MgScZr2O5N (P1) by r²SCAN -> density 4.77 g/cc, cohesion energy 6.80 eV atom⁻¹